DFT results

Formula  Space group  Case  Method  Formation energy [eV]
La2Cu2Ag  Cmmm, orthorhombic  neutral V_Cu, under copper-rich conditions  r²SCAN  0.64
Nd6Ge3S14  P3, trigonal  neutral V_S, under sulfur-rich conditions  r2SCAN+rVV10  1.99
Mg2ZnTe3  Cc, monoclinic  neutral V_Te, under tellurium-rich conditions  r2SCAN+rVV10  3.69
Y4N3S  R-3m, rhombohedral  neutral V_N, under nitrogen-rich conditions  r²SCAN  4.43
La2ZnTiO6  P21/c, monoclinic  neutral V_O, under oxygen-rich conditions  r²SCAN  5.74
BiIrO4  C2/c, monoclinic  neutral V_O, under oxygen-rich conditions  r²SCAN  2.43
Ba2Ge2Se5  Pnma, orthorhombic  neutral V_Ba, under barium-rich conditions  r²SCAN  6.53
Tl2PbHfSe4  C2/c  neutral Pb vacancy, Pb-rich  r2SCAN+rVV10  1.71
Cu2CdGeSeS3  Cm, monoclinic  neutral V_Cd, under cadmium-rich conditions  r²SCAN  1.83
BeCr2O4  Pnma, orthorhombic  neutral V_Cr, under chromium-rich conditions  r2SCAN+U  7.06
SrCu2GeS4  I-42m, tetragonal  neutral V_Cu, under copper-rich conditions  r²SCAN  -0.12
Ti8C3N  P63mc, hexagonal  neutral V_N, under nitrogen-rich conditions  r²SCAN  4.95
Y2IrGa8  P4/mmm, tetragonal  neutral V_Y, under yttrium-rich conditions  r²SCAN  2.90
Cu2CdSiSe4  Pmn21  neutral Se vacancy, Se-rich  HSE06  2.62
Nd2TeS2  P-3m1, trigonal  neutral V_S, under sulfur-rich conditions  r²SCAN  4.30